Computed values

compound, space group, system, functional, remark, result
monoclinic CaIn2F8, "C2/m, #12", antisite Ca on the In sublattice, r²SCAN with HSE06 band edges, further charges may be stable, (0/-) thermodynamic transition level above the valence band edge 1.96 eV; (0/-) thermodynamic transition level below the conduction band edge 4.94 eV
monoclinic Sb2S3, "C2/m, #12", "H at an interstitial site, at the allowed chemical potentials that minimize its formation energy", r²SCAN+rVV10 with HSE06 band edges, -, energy of defect formation with the Fermi level at the gap centre 0.79 eV